* reaction of RuO$_4$ gas with 8 N$_2$H$_4$ gas to form solid ruthenium, 12 H$_2$(g), 8 N$_2$(g) and 4 H$_2$O(g): rev-vdW-DF2 (remark: this method missed its lab check, putting depositions too far uphill) ΔE$_{rxn}$ (electronic) -8.09 eV, reaction free energy at 200 °C with each gas at 1 bar -20.48 eV, reaction free energy at 300 °C with each gas at 1 bar -22.40 eV, reaction free energy at 400 °C with each gas at 1 bar -24.38 eV
* reaction Rh(Me-amd)(CO)2(g) → Rh(s) + CH3NCCH2(g) + HCN(g) + 2 CO(g) + 3/2 H2(g), Me-amd: N,N'-dimethylacetamidinate: r²SCAN+rVV10//rev-vdW-DF2 (remark: this method missed its lab check, putting depositions too far uphill) ΔE$_{rxn}$ (electronic) 5.04 eV, reaction free energy at 200 °C with each gas at 1 bar 1.42 eV, reaction free energy at 300 °C with each gas at 1 bar 0.78 eV, reaction free energy at 400 °C with each gas at 1 bar 0.15 eV
* the reaction IrH(PF3)4(g) + 9/4 O2(g) → Ir(s) + 4 POF3(g) + 1/2 H2O(g): RPBE//rev-vdW-DF2 (remark: this method missed its lab check, putting depositions too far uphill) ΔE$_{rxn}$ (electronic) -9.75 eV, reaction free energy at 200 °C with each gas at 1 bar -10.36 eV, reaction free energy at 300 °C with each gas at 1 bar -10.49 eV, reaction free energy at 400 °C with each gas at 1 bar -10.62 eV
* reaction Mo(C6H6)(CO)3(g) + 3 N2O(g) → Mo(s) + C6H6(g) + 3 CO2(g) + 3 N2(g): r²SCAN+rVV10//rev-vdW-DF2 (remark: this method missed its lab check, putting depositions too far uphill) ΔE$_{rxn}$ (electronic) -8.47 eV, reaction free energy at 200 °C with each gas at 1 bar -10.47 eV, reaction free energy at 300 °C with each gas at 1 bar -10.86 eV, reaction free energy at 400 °C with each gas at 1 bar -11.25 eV